First-principles data

At the B3LYP-D4/C-PCM level, the second intermediate in the aqueous cleavage of the Si-O bond of Si(OH)F2-OH by HF (3 further explicit waters, etchant at 1 mol/L, associative path; at this point: adduct) shows a distance between the central Si and the leaving O of 1.721 angstrom. At the optB88-vdW//rev-vdW-DF2 level, CH2C(O)O adsorbed on Ir(111) already carrying 9.7 O adatoms per square nanometre (supercell area of 1.03 nm²) (remark: the same calculation in rev-vdW-DF2 missed its lab check on clean surfaces; the layer rearranges into a higher form than its reference, and a lower one may exist; the search may have missed a lower arrangement of the layer) shows a ΔEf (vs. CH4(g), H2O(g), H2(g)) of 3.39 eV and a change in adsorbate binding energy from the clean surface (positive = weakened, negative = strengthened) of 1.19 eV. At the BEEF-vdW on rescaled rev-vdW-DF2 geometries level, the Ag_Mo defect 4.4 Å below the Mo(110) surface (remark: the same calculation in rev-vdW-DF2 missed its lab check on pure metals) shows a reaction energy ΔE for host + Ag(s) → Ag-substituted host + Mo(s) of 2.00 eV. At the r²SCAN+rVV10 level, the reaction S-H* + Hf(NMe2)4 → S-Hf(NMe2)3* + HNMe2 (first ligand exchange) on Ge(100) (2×1) dimer surface, one SH and one H per dimer, SH on the same-side atom of successive dimers (1.28 nm² supercell) (remark: this method missed its lab check on barriers; a barrierless path may exist; the reference surface relaxed to a lower form) shows an activation barrier relative to the adsorbed state of 0.02 eV, a transition state energy with respect to the isolated reactants of -0.67 eV, an Eb,rev referenced to the adsorbed products of 0.91 eV and an overall energy barrier including desorption (largest rise from any state to a later one) of 0.44 eV.